Compound & Symmetry & Case & Method & Remark & Result \\
\hline
SiCl3CH3 adsorbed on Si-terminated NbSi2(10-12) & - & - & RPBE//rev-vdW-DF2 & the same calculation in rev-vdW-DF2 missed its lab check & ΔE_ads (negative for stable adsorption) 0.20 eV; energy of formation from CH₄(g), SiH₄(g), HCl(g) and H₂(g) -1.76 eV \\
isolated Ru adatom on the clean, W-terminated WC(0001) surface & - & - & transition-state theory on RPBE with r2SCAN+rVV10's prefactor & the same calculation in r2SCAN+rVV10 missed its lab check on barriers & hopping rate per path in the easiest direction at 25 °C 61 s⁻¹; hopping rate per path in the easiest direction at 100 °C 9200 s⁻¹; hopping rate per path in the easiest direction at 250 °C 2.8e+06 s⁻¹; hopping rate per path in the easiest direction at 400 °C 6.6e+07 s⁻¹ \\
clean molybdenum (110) surface & - & reaction [C4H9S]* + InMe3 → Me* + [C4H9S]InMe2 (InMe3 = trimethylindium) at a full inhibitor layer of butanethiol (bound by BuSH → C4H9S* + ½ H2; 5.9 per nm²), 1.54 nm² cell, gas at 10 Pa & transition-state theory on optB88-vdW//r2SCAN+rVV10 & not checked against measurements; from a constrained structure, not a true saddle; other bonds change too; the top may be a constrained point on the way into the layer; with estimated vibrations & log10 of the net rate per site in s⁻¹ at 150 °C, for this reaction in the absence of competing ones -33.7; log10 of the net rate per site in s⁻¹ at 250 °C, for this reaction in the absence of competing ones -27.3; log10 of the net rate per site in s⁻¹ at 350 °C, for this reaction in the absence of competing ones -22.9 \\
gaseous GeMe3Br & - & name: bromotrimethylgermane & r2SCAN-D4//ωB97X-D3(BJ) & not checked against measurements; the ion is at best metastable & VDE (fragmented anion, loosely held together) 3.22 eV \\
indium zinc oxide (amorphous, 2 In per 1 Zn) & - & O atom (bonded to 3 In and 1 Zn; 3.01 Å from the defect) at interstitial H (charge -1; as H on metal; nearest metals In at 1.8 Å, In at 2.1 Å, In at 2.7 Å, Zn at 3.1 Å and Zn at 3.4 Å) & LAK on r2SCAN geometries & such values missed their lab check; a learned potential made the glass; usually not the lowest form at this charge & ¹⁷O C_Q -2.30 MHz \\
gaseous SiBr3⁻ & - & singlet, anion of: tribromosilyl radical & ωB97X-D3(BJ) & - & stockholder (Hirshfeld) charge on Si -0.04 e; per-atom Br Hirshfeld charge -0.32 e \\
α-alumina & - & Mg substituting for Al (MgAl), in its lowest form at each charge & HSE06 hybrid DFT & the supercell may bias an open shell's anisotropy; not checked against measurements & thermodynamic transition level ε(0/-1) relative to the valence band maximum at a hydrostatic volumetric strain of -1.5% 0.671 eV; thermodynamic transition level ε(0/-1) relative to the valence band maximum at a hydrostatic volumetric strain of +1.5% 0.707 eV; thermodynamic transition level ε(0/-1) relative to the valence band maximum under -2% biaxial strain in the (001) plane 0.585 eV; thermodynamic transition level ε(0/-1) relative to the valence band maximum under +2% biaxial strain in the (001) plane 0.605 eV; (0/-1) charge transition level above the VBM at -1% strain under uniaxial stress along [100], most favorable defect orientation 0.671 eV; (0/-1) charge transition level above the VBM at +1% strain under uniaxial stress along [100], most favorable defect orientation 0.680 eV \\
P substituting for Si at the (114)[1-10] symmetric tilt grain boundary in C11b MoSi2 & - & substituting for Si 0.2 Å from the boundary plane, one solute atom per 0.81 nm² & r2SCAN meta-GGA & not checked against measurements & impurity segregation energy with respect to a substitutional lattice site in bulk MoSi₂ (negative if bound) -0.26 eV \\
bare Si(100) in the p(2×2) buckled-dimer reconstruction & - & C atom (bonded to 3 H and N) of intact adsorbed HNEtMe, coverage 0.85 per nm² & r2SCAN+rVV10 & - & bond length d(C-H) 1.09 Å; bond length d(C-N) 1.49 Å; perpendicular height above the outermost heavy atom of the adsorbate-free substrate 2.4 Å \\
vapor-phase elimination of atomic F from AlFCl to give AlCl & - & - & CCSD(T)//ωB97X-D3(BJ) & not checked against measurements & BDE at 0 K 4.63 eV \\
dissociation of an isolated C₂F₅COF molecule into CF₃CFCFO and F⁻ upon capture of a free electron & - & parent molecule: pentafluoropropionyl fluoride & B2GP-PLYP-D3(BJ)//ωB97X-D3(BJ) & not checked against measurements & thermochemical threshold at 0 K 1.17 eV \\
wurtzite AlN with 8.33% Mg and 8.33% Si on the cation sublattice & - & stress-free, one quasi-random Al40Mg4Si4N48 cell, single domain & r2SCAN meta-GGA & not checked against measurements & piezoelectric coefficient e33 1.44 C/m2; piezoelectric coefficient e31 -0.57 C/m2; piezoelectric coefficient e15 -0.30 C/m2; piezoelectric stress constant e31,f of a clamped thin film -0.98 C/m2 \\
gaseous GaMe(OH)2 & - & name: dihydroxo(methyl)gallium & r2SCAN-D4//ωB97X-D3(BJ) & not checked against measurements & vertical ionization potential 10.36 eV; adiabatic ionization energy 9.80 eV; adiabatic electron affinity 0.28 eV; vertical detachment energy of the anion 1.22 eV \\
amorphous SiO₂ bearing 4.1 OH groups per square nanometer & - & N atom (in C8H25N4Sn; bonded to 2 C and Sn; accepting an H bond from O) of reacted Sn(NMe2)4 (turned into C8H25N4Sn (with H from the slab, on O)), coverage 0.69 per nm² & r2SCAN ΔSCF on r2SCAN+rVV10 geometries & its lab check passed, but had no case like this; one small patch, and a learned potential made the glass; the surface is metastable, as it has a lower form; other products may be lower & N 1s core ionization energy (relative to the vacuum level of the surface with no adsorbate, calibrated using one experimental peak) 404.37 eV \\
H abstraction from H₂O* by Me-amd* yielding OH* and HMe-amd* on the (111) surface of iridium & - & HMe-amd: N,N'-dimethylacetamidine, Me-amd: N,N'-dimethylacetamidinate & RPBE//rev-vdW-DF2 & the top lies below the separated reactants or products & ETS − EIS, with the reactants adsorbed separately as the initial state 0.81 eV \\
orthorhombic Tl₅La₃ & No. 63 & r2SCAN structure, axes b < a < c & r2SCAN + SOC + Boltzmann transport with a constant mean free path & the same calculation in r2SCAN missed its lab check & 1/(e·abs(mean RH)) at 295 K 1.13 ×10²² cm⁻³; Hall mobility at 295 K divided by the mean free path in nm 1.41 cm2/V·s \\
adsorbate-free Rh(111) & - & C atom (bonded to H and 2 C, and to Rh of the surface; one of 3 alike) of intact adsorbed pyridine, coverage 1.01 per nm² & PBEsol ΔSCF on r2SCAN+rVV10 geometries & its lab check passed, but had no case like this & binding energy of the C 1s photoemission line (zero at the Fermi level, calibrated using one measured line) 284.26 eV \\
amorphous phase of In-Ga-Zn-O with 4:1:1 cation stoichiometry & - & Ga atom (bonded to 4 O; 3.80 Å from the defect) at an O vacancy (charge 0; the missing O was bonded to 3 In and 1 Zn; nearest metals In at 1.7 Å, In at 2.1 Å, Zn at 2.3 Å, In at 2.4 Å and Zn at 3.3 Å) & HSE06 on r2SCAN geometries & such values missed their lab check; a learned potential made the glass; it may ionize in a larger cell & quadrupole interaction constant C_Q of the ⁷¹Ga nucleus -25.8 MHz \\
3C-SiC & F-43m & Cu on C's site, charge +3, Cu relaxed off the site, like an interstitial beside a vacancy, no free-carrier scattering, 1e20 defects/cm³ & PBEsol (partly with r2SCAN force constants) + T-matrix and Boltzmann transport & the same calculation in r2SCAN missed its lab check on dopants that give free carriers; from a small supercell, whose images affect the defect strongly & average phonon-defect scattering rate at 2 THz due to the mass difference only 0.29 ns⁻¹; average phonon-defect scattering rate at 3 THz due to the mass difference only 1.9 ns⁻¹; average phonon-defect scattering rate at 4 THz due to the mass difference only 9.0 ns⁻¹; average phonon-defect scattering rate at 6 THz due to the mass difference only 140 ns⁻¹; average phonon-defect scattering rate at 8 THz due to the mass difference only 95 ns⁻¹; average phonon-defect scattering rate at 12 THz due to the mass difference only 57 ns⁻¹ \\
amorphous Ga2O3 & - & Ga atom (neighbours O at 1.84, 1.92, 1.97 and 2.02 Å; H at 1.71 Å; nearest metal Ga at 2.87 Å; 1.7 Å from the defect) at an O vacancy holding one H (charge +1; as H on metal; the missing O was bonded to 3 Ga; nearest metals Ga at 1.7 Å, Ga at 1.9 Å, Ga at 2.5 Å, Ga at 3.1 Å and Ga at 3.5 Å) & LAK ΔSCF on r2SCAN geometries & not checked against measurements; a learned potential made the glass; without the cell's charged background, about 0.2 eV higher per unit of positive charge & Ga 2p BE shift vs. mean Ga BE of the defect-free film 0.55 eV \\
gaseous MoMeCl3 & - & name: trichloro(methyl)molybdenum & ωB97M-V//ωB97X-D3(BJ) & the singlet is spin-contaminated, so the true gap is probably about twice this & singlet–triplet electronic energy gap (ES − ET) 0.35 eV \\
cubic nickel disilicide & No. 225 & free-standing (100) slab, 2.87 nm thick,, 21 atomic layers, both faces Si-terminated, 300 K, current along [001] & r2SCAN meta-GGA & not checked against measurements & ballistic conductance normalised to width 21.4 G₀/nm; ballistic conductance per unit cross-sectional area 0.577 ×10¹⁵ S/m²; ballistic conductance per unit area relative to bulk 1.10; σ/σ_bulk in the constant relaxation time approximation with τ = τ_bulk 1.05 \\
vapor-phase elimination of atomic F from CF₃CH₂CHF₂ to give CF₃CH₂CHF & - & parent molecule: 1,1,1,3,3-pentafluoropropane & PBE0-D3(BJ)//ωB97X-D3(BJ) & not checked against measurements & BDE at 0 K 4.94 eV \\
gaseous WCp⁻ & - & triplet, anion of: (cyclopentadienyl)tungsten & ωB97M-V//ωB97X-D3(BJ) & a ground state's spin is unsure & relative electronic energy of the quintet state (triplet = 0) -0.01 eV; electronic energy of the septet relative to the triplet 0.06 eV \\